## Al1 In1 P2 (P-4m2, no. 115), vacancy on the indium sublattice (VIn)
r²SCAN with HSE06 band edges results
unpaired electron number in the q = +3 state: 0.00
unpaired electron number in the q = +1 state: 0.00
unpaired electron number in the q = -1 state: 2
unpaired electron number in the q = -2 state: 1
unpaired electron number in the q = -3 state: 0.00